## Pca2_1 HfO2:(Gd,Ge) with 12.5% Gd and 6.25% Ge on the cation sublattice and 3.12% charge-compensating V_O on the O sublattice, fully relaxed, single Hf26Gd4Ge2O62 SQS
r2SCAN+rVV10 results
remark: not checked against measurements
average high-frequency dielectric constant ε∞: 4.58

## aqueous Ge(OH)F2-OGe(OH)3 + HF + H3O⁺ reaction (Ge–O cleavage, GeO2 cluster model), associative reaction path, 1 M etchant as a preformed complex, 3 added explicit waters
LC-ωPBE-D3(BJ)/SMD//B3LYP-D4 results
remark: this method missed its lab check
overall free-energy barrier ΔG‡ (25 °C, largest climb from the reactants or any earlier minimum, even an off-pathway one): 39.8 kJ mol⁻¹
decadic logarithm of the Eyring–Polanyi rate per bond in s⁻¹ at 25 °C with the pre-formed etchant complex at 1 mol dm⁻³: 5.8

## amorphous form of InGaZnO4, Ga atom (bonded to 4 O; 3.77 Å from the defect) at an O vacancy (charge +2; the missing O was bonded to 3 In and 1 Zn; nearest metals In at 2.2 Å, In at 2.4 Å, Zn at 2.5 Å, In at 2.5 Å and Zn at 3.1 Å)
LAK on r2SCAN geometries results
remark: such values missed their lab check; a learned potential made the glass
⁷¹Ga NMR quadrupolar coupling parameter C_Q: -17.4 MHz

## amorphous SiOCN with 11% H (modelled as Si40O40N18C10H14), reaction Si-O + NH3 → Si-NH2 + H-O of one molecule with one Si-O bond, at one 1.64 Å bond picked as typical, with the attacked Si bonded to 4 O, and the leaving O to 2 Si at an angle of 114° to the bond
transition-state theory on r2SCAN+rVV10 results
remark: not checked against measurements; the glass is a bond-switching model; the search may have missed a lower form; no tunnelling or back reaction
decadic logarithm of the kinetic prefactor in s⁻¹ with the zero-point vibrational term at 25 °C: 15.6
lg k at 400 °C (rate constant k in s⁻¹, reactant molecule already beside the bond): -2.5
log10 of the number of reactions per bond per second at 400 °C when equilibrated with the gas at 1 bar: -9.2
decadic logarithm of the kinetic prefactor in s⁻¹ with the zero-point vibrational term at 400 °C: 14.2
lg k at 900 °C (rate constant k in s⁻¹, reactant molecule already beside the bond): 4.2
log10 of the number of reactions per bond per second at 900 °C when equilibrated with the gas at 1 bar: -3.1

## amorphous HfO2 with 6.7 OH per nm², reaction O-H* + HfCp2Cl2 → O-Hf(C5H5)Cl2* + CpH (HfCp2Cl2 = dichlorobis(cyclopentadienyl)hafnium) at a full inhibitor layer of aniline (bound by aniline + OH* → C6H6N* + H2O; 4.2 per nm²), less one molecule per cell,, 1.19 nm² cell, gas at 10 Pa
transition-state theory on r2SCAN+rVV10 results
remark: not checked against measurements; from a constrained structure, not a true saddle; one patch of a glass that a learned potential made; other bonds change too; with estimated vibrations
log10 of the site-normalised net rate (s⁻¹) at 150 °C, parallel reactions not considered: -21.4
log10 of the site-normalised net rate (s⁻¹) at 250 °C, parallel reactions not considered: -17.7
log10 of the site-normalised net rate (s⁻¹) at 350 °C, parallel reactions not considered: -15.2

## amorphous 10:1:1 indium-gallium-zinc oxide, O atom (neighbours Ga at 1.86 Å (which has 4 O), In at 2.05 Å (5 O), In at 2.28 Å (6 O), In at 2.57 Å (6 O); 2.08 Å from the defect) at an O vacancy (charge +2; the missing O was bonded to 2 In and 1 Ga; nearest metals In at 2.0 Å, In at 2.2 Å, Ga at 2.3 Å, In at 3.6 Å and Zn at 3.8 Å)
LAK on r2SCAN geometries results
remark: such values missed their lab check; a learned potential made the glass; includes a lasting rearrangement of the glass
¹⁷O quadrupole coupling C_Q (eQV_zz/h): 4.27 MHz
asymmetry parameter η of the electric field gradient tensor: 0.42

## beta-silicon carbide, Si vacancy, net magnetization 0 μB (q = 0), 1 μB (q = -1), metastable geometry for q = -1
DFT (r2SCAN) results
remark: the spin is unsure; may be a broken-symmetry spin state; such barriers missed their lab check, and real ones can be far lower
classical thermal barrier for electron capture from the 1D configuration-coordinate model, starting charge state 0: 0.11 eV
nonradiative electron capture barrier in the Marcus approximation, charge state 0 before capture: 0.11 eV
classical thermal barrier for hole capture from the 1D configuration-coordinate model, starting charge state -1: 1.10 eV
nonradiative hole capture barrier in the Marcus approximation, charge state -1 before capture: 0.96 eV

## gas-phase ion-pair formation e⁻ + SnMe2I2 → SnMeI2⁻ + CH3⁺ + e⁻
ωB97M-V//ωB97X-D3(BJ) results
remark: not checked against measurements
thermochemical onset at 0 K: 9.30 eV